DFT results

Q: What does r2SCAN + Boltzmann transport with a constant mean free path give for Cu$_{9}$S$_{5}$ (R-3m) (r2SCAN-relaxed structure) (remark: not checked against measurements)?
A: The three-axis average of the transverse orbital MR at a field-mean free path product of 100 T nm is 3.5 %, the three-axis average of the transverse orbital MR at a field-mean free path product of 1000 T nm is 78 %, the longitudinal orbital MR (three-axis average, field × mean free path = 100 T nm) is 2.6 % and the longitudinal orbital MR (three-axis average, field × mean free path = 1000 T nm) is 41 %.

Q: What does harmonic transition-state theory on rev-vdW-DF2 give for the loss of one H atom from adsorbed NH$_{2}$NH to the Ir(111) surface, leaving NHNH* and H*, at a fluorine precoverage of 13.6 atoms per nm² (1.03 nm² surface supercell) (remark: this method missed its lab check on clean surfaces' barriers; the barrier may be too high, as the path starts above the reactants' lowest state)?
A: The log10(k$_{1}$/s⁻¹), forward step, T = 200 °C is 1.7, the log10(k$_{1}$/s⁻¹), forward step, T = 300 °C is 3.7, the log10(k$_{1}$/s⁻¹), forward step, T = 400 °C is 5.2 and the log10 of the reverse reaction rate per site in s⁻¹ at unit coverages and 300 °C is 5.5.

Task: estimate the HSE06-D3(BJ)//r2SCAN+rVV10 result for the ligand transfer O* + Htfac → O-H* + tfac* (tfac = trifluoroacetylacetonate), which hands tfac to a top Si atom (originally bonded to 4 O) on a-SiO$_{2}$ with 1.4 free OH/nm² (surface unit cell of 1.45 nm²) (remark: not checked against measurements; one patch of a glass that a learned potential made; the site is in a strained three-membered ring; the surface is metastable, as it has a lower form).
Answer: E$_{a}$ from the adsorbed state 0.72 eV, E$_{TS}$ − E$_{separated}$ reactants 0.12 eV and overall activation barrier (maximum energy increase from any state to a subsequent one) 0.72 eV

Q: What does HSE06+D3(BJ)//r2SCAN+rVV10 give for Ir6 cluster adsorbed on monolayer WS$_{2}$ (unreacted with the surface) (remark: the same calculation in r2SCAN+rVV10 missed its lab check; the program warned about an electronic state)?
A: The energy of the heaped or upright form less the flat-lying form is -1.07 eV.

Q: What does r2SCAN with HSE06 band edges give for the point defect B$_{\mathrm{i}}$ in bromellite (beryllium oxide) (remark: a lower state may be missing; the guest may have taken a host atom's site; a further charge may be stable)?
A: The upper limit of the stable charge-state range is 3 e.

Task: estimate the HSE06 result for interstitial Ag in ZnInGaO4 (R3m).
Answer: distance between Ag and its nearest neighbor O in the +3 charge state 2.15 Å, distance between Ag and its nearest neighbor O in the +2 charge state 2.12 Å and distance between Ag and its nearest neighbor O in the +1 charge state 2.23 Å

Task: estimate the PBEsol ΔSCF on r2SCAN+rVV10 geometries result for a C atom (bonded to 2 H, C and Ga; one of 3 alike) of intact adsorbed GaEt3 on hydroxylated α-Al$_{2}$O$_{3}$(0001) slab carrying 15.3 bridging OH groups per square nanometer of surface (adsorbed at a surface density of 0.73 × 10¹⁴ per cm²) (remark: its lab check passed, but had no case like this).
Answer: C 1s binding energy (referenced to the vacuum level of the adsorbate-free surface, calibrated to one measured line) 288.03 eV

Q: What does HSE06 on r2SCAN geometries give for an O atom (bonded to 3 In; 3.24 Å from the defect) at an O vacancy holding one H (charge +1; as H on metal; the missing O was bonded to 2 In and 2 Zn; nearest metals Zn at 1.9 Å, In at 2.1 Å, In at 2.9 Å, Zn at 3.1 Å and Ga at 3.1 Å) in amorphous In-Ga-Zn oxide (In:Ga:Zn = 3:1:2) (remark: such values missed their lab check; a learned potential made the glass)?
A: The NQCC C_Q for ¹⁷O is 4.69 MHz.

Q: What does ωB97X-D3(BJ) give for the gas-phase reaction Si(CH3)3(N(CH3)2) + Si(NH2)4 → Si(CH3)3(NHSi(NH2)3) + HN(CH3)2 (second reactant: a molecular model of an amino group; surface modeled: silicon nitride)?
A: The r(Si–N) of the reacting bond in the first reactant is 1.74 Å, the Si–N Mayer bond order in the first reactant (reacting bond) is 1.07, the net charge on the Si atom in reactant 1 by Hirshfeld partitioning is 0.41 e, the H–N bond length (reacting bond, second reactant) is 1.01 Å and the Mayer bond index for the H-N bond that reacts in the second reactant is 0.95.

Q: What does r2SCAN+rVV10 give for the etch step (*Si)GeH3 + H2O(g) → *SiH + GeH3(OH)(g) (H2O breaking the last Ge-Si back bond) on Si(111) surface with each topmost Si atom bonded to one H atom (1.15 nm² supercell) (remark: its k-points omit Γ, so the gap may be too wide)?
A: The slab LUMO energy vs. vacuum after reaction, with any gas-phase product removed is -3.62 eV.

Task: estimate the B2GP-PLYP-D3(BJ)//ωB97X-D3(BJ) result for CuCl⁻ formation from gaseous CuCl(PF$_{3}$) by electron-induced dipolar dissociation with loss of PF$_{3}$⁺ (remark: not checked against measurements).
Answer: thermodynamic threshold (T = 0 K) 11.65 eV

Q: What does transition-state theory on optB88-vdW//r2SCAN+rVV10 give for butanethiol adsorbed on 4H-SiC(0001), with one OH on each top Si atom (0.98 nm² cell) (remark: not checked against measurements; on the hexagonally stacked one of this polytype's two terraces)?
A: The decadic logarithm of the molecular desorption rate constant in s⁻¹ at 150 °C is 10.8, the decadic logarithm of the molecular desorption rate constant in s⁻¹ at 250 °C is 12.1 and the decadic logarithm of the molecular desorption rate constant in s⁻¹ at 350 °C is 12.9.

Q: What does r2SCAN give for the (C$_{\mathrm{N}}$ + V$_{\mathrm{N}}$) complex in aluminum nitride (ground-state structure at each charge state q) (remark: not checked against measurements)?
A: The relaxation volume in charge state 0 is 2.8 Å3, the strain derivative of the formation energy in charge state 0 under tensile biaxial strain in the (001) plane is -89 meV/%, the dE_f/dε for uniaxial stress ∥ [100] (ε > 0 in tension, q = 0, min. over orientations) is -36 meV/% and the strain sensitivity of the defect formation energy under [100] uniaxial tensile stress, signed maximum over orientations (q = 0) is -23 meV/%.

Q: What does PBE0-D3(BJ)//ωB97X-D3(BJ) give for the gas-phase ion-pair formation e⁻ + WCl5(AsH3) → WCl5⁻ + AsH3⁺ + e⁻ (remark: not checked against measurements)?
A: The thermodynamic threshold (T = 0 K) is 6.96 eV.

Q: What does r2SCAN give for indium phosphide (F-43m) (under uniaxial tension along [100], all other stress components relaxed)?
A: The relative change in volume ΔV/V$_{0}$ under 30% tensile strain is 13.6 %, the relative change in volume ΔV/V$_{0}$ under 32.5% tensile strain is 14.5 %, the relative change in volume ΔV/V$_{0}$ under 35% tensile strain is 15.2 %, the relative change in volume ΔV/V$_{0}$ under 37.5% tensile strain is 15.3 % and the relative change in volume ΔV/V$_{0}$ under 40% tensile strain is 14.0 %.

Task: estimate the PBE0-D3(BJ)/SMD//B3LYP-D4 result for the aqueous cleavage of the Si-N bond of Si(NH2)2F-NHSiH3 (a cluster model of silicon nitride) by HO2⁻ (keeping its O-O bond) (associative pathway, 3 additional explicit waters, etchant concentration 1 mol/L) (remark: this method missed its lab check; the change with temperature is unreliable; probably overstates the barrier, as another protonated group would leave first; ωB97M-V's Si-N barriers are far below those from measured etch rates).
Answer: log10 of the Eyring rate constant per bond (s⁻¹) at 80 °C and 1 M etchant 5.8

Q: What does ωB97X-D3(BJ) give for the gas-phase ligand exchange TaI5 + Al(C2H5)3 → Ta(C2H5)I4 + Al(C2H5)2I?
A: The r(Ta–I) of the reacting bond in the first reactant is 2.61 Å, the Ta–I Mayer bond order in the first reactant (reacting bond) is 1.26, the net charge on the Ta atom in reactant 1 by Hirshfeld partitioning is 0.34 e, the Al–C bond length (reacting bond, second reactant) is 1.96 Å, the Mayer bond index for the Al-C bond that reacts in the second reactant is 1.03 and the Hirshfeld atomic charge q(Al) in the second reactant is 0.57 e.

Q: What does r2SCAN give for an In atom (neighbours O at 2.11, 2.15, 2.16, 2.17, 2.25 and 2.29 Å; nearest metal Zn at 2.95 Å) in amorphous In-Ga-Zn-O (In:Ga:Zn = 5:1:6) (pristine, quenched model 2) (remark: not checked against measurements; a learned potential made the glass)?
A: The In 1s binding energy shift in the initial-state approximation, relative to the In mean in the pristine film is -0.08 eV.

Q: What does HSE06 ΔSCF on r2SCAN+rVV10 geometries give for an O atom (in ClMoO2; bonded to Mo) of the adsorbed product of the step O-H* + MoO2Cl2 → O-MoO2Cl* + HCl on hydroxylated hexagonal La2O3(0001), with 10.0 OH per nm² (coverage 0.83 per nm²) (remark: its lab check passed, but had no case like this; one of several forms of this termination; the surface is metastable, as it has a lower form; the substrate's O line converged slowly; the product may have lower forms; a little less sure, as it converged slowly)?
A: The E$_{B}$(O 1s) − E$_{B}$(substrate O 1s) is 2.62 eV.

Measurements on NbSi2 (P6222) find a work function of 4.18 eV (298 K).
Q: What does r2SCAN+rVV10//rev-vdW-DF2 give for the (10-12) surface of NbSi2 (P6422) (outer planes as cut: NbSi/Si/Si/Si at depths of 0.0/0.4/0.8/0.9 Å) (remark: not checked against measurements; the surface reconstructs far from this termination)?
A: The vacuum work function is 4.05 eV.

Q: What does ωB97X-D3(BJ) give for the transition state of the gas-phase protolysis Mo(CH2CHCH2)Cp(CO)2 + HCl → MoCpCl(CO)2 + CH3CHCH2 (singlet channel, step 1 out of 2)?
A: The imaginary frequency ν‡ (absolute value) is 466 1/cm, the additional inter-reactant Mo–H bond distance is 2.14 Å, the Mayer bond index of the additional Mo–H bond joining the two reactants is 0.19 and the Hirshfeld fragment charge (first reactant) is 0.47 e.

Q: What does r2SCAN+rVV10 give for Ge-substituted Pca2₁ ZrO$_{2}$, 6.25% of cation sites (Zr$_{30}$Ge$_{2}$O$_{64}$ SQS (one configuration), (001) film strained biaxially by -1%, collective polarization reversal, o-t-o path)?
A: The mean anion displacement between the two polarization states, relative to the cations is 0.501 Å and the effective charge of an anion over its travel is -1.98 e.

Q: What does r2SCAN+rVV10 give for the etch step *TiF2 + HF(g) → *TiF2-F + H (on 1 F) (HF splitting its H-F bond) on fluorinated anatase TiO2(101), with 5.2 terminal F and 5.2 bridging F per nm² (1.16 nm² supercell) (remark: charges from the smooth valence density)?
A: The Σq_Bader (gas-derived atoms, TS) is 0.03 e.

Q: What does r2SCAN give for an In atom (neighbours O at 2.11, 2.14, 2.17, 2.26, 2.28 and 2.61 Å; nearest metal In at 3.22 Å; 4.19 Å from the defect) at an O vacancy (charge +1; the missing O was bonded to 4 In; nearest metals In at 2.2 Å, In at 2.2 Å, In at 2.3 Å, In at 2.7 Å and In at 3.8 Å) in amorphous In-Ga-Zn-O (In:Ga:Zn = 4:1:1) (remark: a learned potential made the glass; it may ionize in a larger cell; this form is never the stable one in HSE06)?
A: The local s spin magnetization inside the PAW sphere is 0.007 electrons, the spin-up minus spin-down p occupancy of the atom's PAW sphere is 0.000 electrons and the d contribution to the atomic spin moment inside the PAW sphere is 0.001 electrons.

Q: What does PBEsol give for defect-pyrochlore CaTiO3 (stress-free) (remark: not checked against measurements; the defect-pyrochlore cell's phonons weren't tested)?
A: The energy relative to perovskite is 1855.2 meV per formula unit.

Q: What does HSE06 give for an O vacancy with 2 added H near the a-SiO$_{2}$/a-InGaZnO$_{4}$ interface (model 2) (5.7 Å deep in a-SiO$_{2}$, measured from interface 2) (remark: one site in one model; not checked against measurements)?
A: The total detachment energy of 2 H to free atoms at unchanged charge state +2 is 4.42 eV, the total detachment energy of 2 H to free atoms at unchanged charge state 0 is 6.58 eV and the binding energy against dissociation into 2 free H atoms (positive = bound), at E$_{F}$ = E$_{C}$ of amorphous InGaZnO$_{4}$ is 6.58 eV.

Q: What does RPBE on rescaled rev-vdW-DF2 geometries give for H absorbed interstitially just under the Si-terminated NiSi$_{2}$(111) surface (most favorable subsurface site in the top 2.58 Å for the most weakly adsorbed atom at a coverage of 9.8 H atoms per nm² (5 per supercell), the rest left on the surface) (remark: the same calculation in rev-vdW-DF2 missed its lab check on pure metals)?
A: The ΔE relative to on-surface H is 1.04 eV.

Task: estimate the r2SCAN result for a Ga atom (bonded to 4 O at 1.81 to 1.93 Å) in In-Ga-O in the amorphous phase (In:Ga at. ratio 1:2) (pristine, quenched model 2) (remark: such values missed their lab check; a learned potential made the glass).
Answer: ⁷¹Ga quadrupole coupling constant (C_Q) -22.8 MHz and electric field gradient asymmetry parameter 0.66

Task: estimate the CCSD(T)//ωB97X-D3(BJ) result for the gas-phase reaction HN(CH3)2 + Si(O)(OSiH3)2 → Si(OH)(OSiH3)2(N(CH3)2) (second reactant: a molecular model of a silanone, which is an Si=O; surface modeled: silica) (remark: not checked against measurements).
Answer: enthalpy of reaction at 298 K -258.4 kJ mol⁻¹

Q: What does r2SCAN+rVV10//rev-vdW-DF2 give for CH$_{3}$NH$_{2}$* → CH$_{3}$NH* + H* on the Si-terminated C54-TiSi$_{2}$(111) surface (remark: the same calculation in rev-vdW-DF2 missed its lab check)?
A: The activation energy (E$_{a}$) relative to the adsorbed reactant state is 0.85 eV and the E$_{TS}$ − E(gas-phase reactant) is -0.08 eV.

Q: What does optB88-vdW//rev-vdW-DF2 give for the surface reaction Ru(CH$_{3}$)(CO)$_{2}$_ads → Ru(CH$_{3}$)(CO)_ads + CO_ads over Ru(0001) (remark: this method puts whole depositions too far uphill)?
A: The energy change of the surface reaction, each species adsorbed on its own is -0.32 eV.

Q: What does transition-state theory on r2SCAN+rVV10 give for the reaction O-H* + TiCl4 → O-TiCl3* + HCl on Cu2O(100) with 5.6 bridging OH per nm² (a model of copper's native oxide) (1.43 nm² cell, gas at 10 Pa) (remark: this method missed its lab check on sticking probabilities; includes a rearrangement of the surface; with estimated vibrations)?
A: The activation energy for reaction out of the adsorbed state from the Arrhenius equation at 250 °C is 0.50 eV, the log₁₀ of the Arrhenius prefactor for the surface reaction starting from the adsorbed state, in s⁻¹, at 250 °C is 12.3 and the log10 of the first-order rate constant for reaction of the adsorbed species, in s⁻¹, at 250 °C is 7.5.